Simulation summary

free-standing (011) slab of nonpolar orthorhombic (Pbcn) HfO₂ with 7 cation layers, Miller indices referred to a 4.9 × 5.7 × 5.2 Å cell, clean surface; r2SCAN+rVV10 (remark: not checked against measurements); mean cation Bader charge in cation layer 1 (counted from the surface, mean of both faces): 2.56 e; mean cation Bader charge in cation layer 2 (counted from the surface, mean of both faces): 2.63 e; mean cation Bader charge in cation layer 3 (counted from the surface, mean of both faces): 2.66 e; mean cation Bader charge in cation layer 4 (counted from the surface, mean of both faces): 2.66 e
amorphous In-Zn-O with In:Zn = 1:1, O atom (bonded to 3 In and 1 Zn; 2.85 Å from the defect) at interstitial H (charge -1; as H on metal; nearest metals In at 1.7 Å, In at 1.9 Å, In at 2.7 Å, In at 2.8 Å and In at 3.4 Å); LAK on r2SCAN geometries (remark: such values missed their lab check; a learned potential made the glass; usually not the lowest form at this charge; the sign means little, as η is near 1); quadrupole coupling C_Q of ¹⁷O: -2.37 MHz
Sc-substituted polar orthorhombic Hf₀.₅Zr₀.₅O₂ with Sc on 6.25% of cation sites and 1.56% of the O sites vacant to compensate it, coherent with the (001) plane of the polar phase at -1% biaxial strain, in its own most stable orientation, one SQS supercell (Hf₁₅Zr₁₅Sc₂O₆₃); r2SCAN+rVV10; effective coordination number of Sc: 6.3; mean bond length of Sc: 2.128 Å; effective coordination number of Hf: 6.7; mean bond length of Hf: 2.121 Å; effective coordination number of Zr: 6.7; mean bond length of Zr: 2.134 Å
Ir (No. 225), freestanding [111]-oriented nanowire, 1.22 nm in diameter,, 55 atoms per unit cell, T = 300 K, transport along the wire axis; PBEsol on rescaled r2SCAN geometries (remark: not checked against measurements); ballistic conductance (Fermi level shifted by -0.2 eV): 11.2 G₀; ballistic conductance (Fermi level shifted by -0.1 eV): 10.6 G₀; ballistic conductance (Fermi level shifted by +0.1 eV): 8.05 G₀; ballistic conductance (Fermi level shifted by +0.2 eV): 8.90 G₀
unimolecular gas-phase decomposition of GeH₃(CF₃) to GeH₃ + CF₃; B2GP-PLYP-D3(BJ)//ωB97X-D3(BJ) (remark: not checked against measurements); bond dissociation energy at 0 K: 3.24 eV
GaP (No. 216), Bi_P at the (111) CTB, twinned by rotation, not reflection, net charge 0; r2SCAN (VASP) (remark: not checked against measurements; no larger than its uncertainty); change in the fault energy per 1% of sites (of the P sites, estimated for a dilute random solution): -0.1 mJ/m²
Rh (Fm-3m), Pb on Rh's site at the intrinsic stacking fault on (111); r2SCAN meta-GGA (remark: not checked against measurements); segregation energy (on the site nearest the fault plane, negative if bound): -0.108 eV
gaseous GeEt4, name: tetraethylgermane; ωB97M-V//ωB97X-D3(BJ); C 2p share of the orbital emptied by vertical ionization: 64 %; Ge 4p share of the orbital emptied by vertical ionization: 19 %; H 1s share of the orbital emptied by vertical ionization: 14 %; root-mean-square radius of the orbital emptied by vertical ionization: 2.3 Å
an adlayer of AlCl on W(110), 1.14 nm² cell; rev-vdW-DF2 (remark: not checked against measurements); mean adsorption energy per adsorbate (negative if bound) (0.9 per nm²): -2.82 eV; mean adsorption energy per adsorbate (negative if bound) (7.0 per nm²): -3.07 eV; mean adsorption energy per adsorbate (negative if bound) (8.8 per nm²): -3.06 eV; mean adsorption energy per adsorbate (negative if bound) (10.5 per nm²): -2.99 eV; mean adsorption energy per adsorbate (negative if bound) (12.3 per nm²): -2.56 eV
gas-phase reaction Zn(OSiMe3)2 → Zn(OSiMe3) + OSiMe3; a collision-limit estimate on PBE0-D3(BJ) (remark: not checked against measurements); log10 of an upper bound on the high-pressure rate constant in s⁻¹ (200 °C): -26.2; log10 of an upper bound on the high-pressure rate constant in s⁻¹ (300 °C): -18.3; log10 of an upper bound on the high-pressure rate constant in s⁻¹ (400 °C): -12.6
the gas-phase dissociation InHEt → InH + C2H5; ωB97M-V//ωB97X-D3(BJ) (remark: not checked against measurements); bond dissociation energy at 0 K: 0.92 eV
Ta (No. 229), diffusion of tantalum-site tin via tantalum vacancies, path: the lowest for long-range travel; RPBE (remark: a rival form or path lies close; the same calculation in PBEsol missed its lab check); lowest principal value of the saddle's elastic dipole less the ground state's orientation average (positive if it expands the crystal): -3.5 eV; middle principal value of the saddle's elastic dipole less the ground state's orientation average (positive if it expands the crystal): 2.5 eV; highest principal value of the saddle's elastic dipole less the ground state's orientation average (positive if it expands the crystal): 2.6 eV
α-quartz O₂Si, Cu_Si, charge 0, spin 3/2, about C2 symmetry, nucleus: O with 2 Si at 1.61 Å, 4.25 Å from the atom with the most spin, mean of 2 alike; DD-PBE0 on HSE06 geometries; isotropic ¹⁷O hyperfine coupling a: -2.83 MHz; axial ¹⁷O hyperfine coupling b (A∥ = a + 2b): -0.85 MHz; quadrupole coupling eQVzz/h of ¹⁷O: -5.48 MHz; net spin on the atom (in its Voronoi cell): 0.013 electrons
FCC Cu (111)/BCC Mo (110) (7 atomic layers)/FCC Cu (111) stack, stack listed bottom to top, 10:8:10 surface unit cells, maximum strain 1.1%, twist between close-packed rows of successive crystals 6° then 6°, leads aligned; LAK + Landauer transport (remark: the same calculation in r2SCAN missed its lab check on sharp joins of pure metals; an idealized interface); specific resistance: 2.18 fΩ m²; mean electron reflection probability: 70.8 %; Landauer conductance per area: 0.3253 ×10¹⁵ S/m²
amorphous-phase InGaZnO₄, O atom (bonded to 1 In, 1 Ga and 2 Zn; 3.49 Å from the defect) at an O vacancy holding one H (charge -1; as H on metal; the missing O was bonded to 2 In and 1 Zn; nearest metals In at 2.0 Å, In at 2.1 Å, Zn at 2.4 Å, Ga at 2.8 Å and Ga at 2.9 Å); LAK on r2SCAN geometries (remark: such values missed their lab check; a learned potential made the glass; metals trap two of the electrons, and in HSE06 such forms are almost never as stable as charge +1); quadrupole coupling C_Q of ¹⁷O: 1.55 MHz
fluorite CaF₂, Na_Ca, lowest formation energy configuration for each q; HSE06 hybrid DFT (remark: the supercell may bias an open shell's anisotropy; not checked against measurements); slope of the formation energy with tensile biaxial strain in the (001) plane (charge +1, Fermi level at the valence band top, minimum over orientations): -73 meV/%; slope of the formation energy with tensile biaxial strain in the (001) plane (charge +1, Fermi level at the valence band top, maximum over orientations): -6 meV/%; slope of the formation energy with tensile strain under uniaxial stress along [110] (charge +1, Fermi level at the valence band top, minimum over orientations): -20 meV/%; slope of the formation energy with tensile strain under uniaxial stress along [110] (charge +1, Fermi level at the valence band top, maximum over orientations): 0 meV/%
pristine TiN(100), reaction [CH3S]* + MoCl5 → Cl* + [CH3S]MoCl4* at a full inhibitor layer of methanethiol (bound by MeSH → CH3S* + ½ H2; 6.2 per nm²), less one molecule per cell,, 1.78 nm² periodic slab, gas held at 10 Pa; transition-state theory on rev-vdW-DF2//r2SCAN+rVV10 (remark: not checked against measurements; from a constrained structure, not a true saddle; its electronic state is in doubt; the adsorbed precursor is ionized, so this holds only at about one per cell; the top may be a constrained point on the way into the layer; with estimated vibrations); log10 of the rate constant of the reaction from the adsorbed state in s⁻¹ (400 °C): 10.1
the gas-phase reaction AlCl2(NH2) → AlCl(NH2) + Cl; a collision-limit estimate on CCSD(T)//PBE0-D3(BJ) (remark: not checked against measurements); log10 of an upper bound on the high-pressure rate constant in s⁻¹ (200 °C): -37.2; log10 of an upper bound on the high-pressure rate constant in s⁻¹ (300 °C): -27.7; log10 of an upper bound on the high-pressure rate constant in s⁻¹ (400 °C): -21.1
perovskite cell of 8 SrHfO₃ units with 2 of its strontium atoms replaced by barium, one SQS supercell relaxed to zero stress, P21/m symmetry; HSE06 on r2SCAN+rVV10 geometries (remark: not checked against measurements); computed band gap: 5.62 eV
HCOOH* decomposition to CHOH* + O* over Ru(0001) in the presence of coadsorbed ethylcyclopentadienyl (EtCp) at 1.3 nm⁻², A = 1.59 nm²; harmonic transition-state theory on RPBE//rev-vdW-DF2; log10 of the forward rate constant in s⁻¹ (200 °C): 2.5; log10 of the forward rate constant in s⁻¹ (300 °C): 4.2; log10 of the forward rate constant in s⁻¹ (400 °C): 5.4
Cl⁻ production by DEA to gas-phase CoH₂Cl with CoH₂ as the neutral fragment; B2GP-PLYP-D3(BJ)//ωB97X-D3(BJ) (remark: not checked against measurements; a ground state's spin is unsure; a species has a lower, rearranged form); thermochemical threshold energy at 0 K: -1.03 eV
an O vacancy near the interface of amorphous Al2O3 on amorphous InGaZn4O7, 3.8 Å into the amorphous InGaZn4O7 from interface 2, at a site bonded to 1 Ga + 1 In + 1 Zn; HSE06 hybrid DFT (remark: one site in one model; shallow levels aren't counted; the defect moves or rebonds away from this site; a nearby site is lower; a lower state of another sort isn't counted; a lower structure may be missing); stable charge with the Fermi level at the VBM of amorphous InGaZn4O7: 2 e; stable charge with the Fermi level at the CBM of amorphous InGaZn4O7: 0.00 e
amorphous-phase In₂O₃, In atom (bonded to 6 O; to 5 O without the defect; 3.45 Å from the defect) at an O vacancy holding one H (charge -1; as H on metal; the missing O was bonded to 3 In; nearest metals In at 1.8 Å, In at 1.9 Å, In at 2.2 Å, In at 3.5 Å and In at 3.5 Å); r2SCAN meta-GGA (remark: not checked against measurements; a learned potential made the glass; it may ionize in a larger cell; metals trap two of the electrons, and in HSE06 such forms are almost never as stable as charge +1; without the cell's charged background, about 0.2 eV higher per unit of positive charge; with the core hole its sign may differ); initial-state In 1s binding-energy shift (relative to its element's mean in the defect-free film): -0.10 eV; initial-state In 1s binding-energy shift (relative to the same atom without the defect): -0.11 eV
Mo₂N (No. 141), Ru_Mo, element-rich limits at μ_i = μ_i(pure element) or where a vacancy formation energy reaches zero, other compounds neglected; PBEsol on r2SCAN geometries (remark: not checked against measurements; the host's order may not be its lowest; the perfect host can distort, which makes this less sure; may not be converged with the cell's size); solution energy (Mo-rich, Ru from bulk Ru): 0.49 eV; solution energy (N-rich, Ru from bulk Ru): 0.19 eV
second transition state in the aqueous cleavage of the Ge-Ge bond of GeH2F-GeH3 (a cluster model of germanium) by F⁻, 3 further explicit waters, etchant at 1 mol/L, direct path with no adduct; at this point: H transfer; B3LYP-D4/C-PCM; Ge-Ge distance (bond to the leaving group): 4.234 Å; magnitude of the imaginary frequency: 288 cm-1
CH₃C(CH₂)CH₂ adsorbate on the Al/Ir-terminated IrAl(110) facet; rev-vdW-DF2; shortest bond from adsorbate C to surface Ir: 2.17 Å; longest C-C bond length within the adsorbate: 1.51 Å
SiF₂I₂* dissociation into SiF₂I* and I* on the Si-terminated C49-TiSi₂(021) surface (a < c < b); RPBE//rev-vdW-DF2 (remark: not checked against measurements; a pose with a barely broken bond is lower); reaction energy (each species adsorbed separately): -1.06 eV
N₂OSi₂ (No. 36), nearest-neighbor O_N–Va_N pair, charge 0, atom: Si with 1 O at 1.63 Å, 2 N at 1.74 to 1.76 Å and 1 Si at 2.30 Å, 2.0 Å from the defect; r2SCAN meta-GGA (remark: the vacancy's electrons may be shared out unevenly); Bader charge of Si (ground state): 2.12 e; change in the Bader charge of Si (from the perfect crystal): -1.01 e
La-substituted polar orthorhombic HfO₂ with La on 6.25% of cation sites and 1.56% of the O sites vacant to compensate it, (001)-oriented film at -3% biaxial strain, single Hf₃₀La₂O₆₃ special quasirandom structure; r2SCAN+rVV10 (remark: not checked against measurements); mean static permittivity (at fixed strain): 20.6; static permittivity normal to the film (at fixed strain): 23.0; mean optical permittivity: 4.75; static permittivity along the long axis a (at fixed strain): 18.1; static permittivity along b (at fixed strain): 20.6; static permittivity along the polar axis c (at fixed strain): 23.0
amorphous Si₃N₄ film surface with NH₂ and NH site densities of 4.3 and 4.3 nm⁻², respectively, Co(CO)3(NO) adsorbed, supercell area of 1.16 nm²; r2SCAN+rVV10 (remark: one patch of a glass that a learned potential made; the reference surface relaxed to a lower form; the slab has a lower form); shortest distance from the molecule's O to the surface's H: 2.46 Å; net Bader charge of the adsorbed molecule: -0.03 e
sp²-bonded a-BN, reaction B-N + H2 → B-H + H-N of one molecule with one B-N bond, average of 3 typical bonds; r2SCAN+rVV10 (remark: this method missed its lab check on reaction energies; the glass is a bond-switching model; at some sites the attacked bond doesn't fully break); reaction energy (from the free gas and the empty glass, negative if favourable): 0.45 eV
clean Si(001)-(2×1) apart from the reaction site, reaction H* + H* → H2(g) (recombinative desorption) at the two atoms of one dimer (Si-H and Si-H), surface supercell of 2.36 nm²; rev-vdW-DF2//r2SCAN+rVV10 (remark: r2SCAN+rVV10 missed its lab check on barriers); activation barrier: 2.32 eV; reverse barrier (from the adsorbed products): 0.56 eV